Simulation summary

compound; space group; theory; result
tetragonal Al4Au3IrLa2; P-4m2, No. 115; r2SCAN; "electrons per atom (filled shells, Au 5d) 9.5; band centre from the Fermi level (filled shells, Au 5d) -5.56 eV; electrons per atom (filled shells, Al 3p) 2.2; band centre from the Fermi level (filled shells, Al 3p) -3.10 eV"
tetragonal Rh2CoScB; P4/mmm, No. 123; r2SCAN; "electrons per atom (filled shells, B 2p) 2.6; band centre from the Fermi level (filled shells, B 2p) -4.79 eV"
monoclinic ScTl3Se3; P2_1/m, No. 11; r2SCAN+rVV10; "electrons per atom (filled shells, Tl 6s) 1.8; band centre from the valence band top (filled shells, Tl 6s) -4.97 eV; electrons per atom (filled shells, Tl 6p) 1.1; electrons per atom (filled shells, Sc 3d) 1.6; electrons per atom (filled shells, Se 4p) 4.6; band centre from the valence band top (filled shells, Se 4p) -2.36 eV"
tetragonal ZnRh2Si; P4/mmm, No. 123; r2SCAN; "electrons per atom (filled shells, Rh 4d) 8.6; band centre from the Fermi level (filled shells, Rh 4d) -3.33 eV; electrons per atom (filled shells, Zn 3d) 10; band centre from the Fermi level (filled shells, Zn 3d) -7.54 eV; electrons per atom (filled shells, Si 3p) 2.7; band centre from the Fermi level (filled shells, Si 3p) -5.50 eV"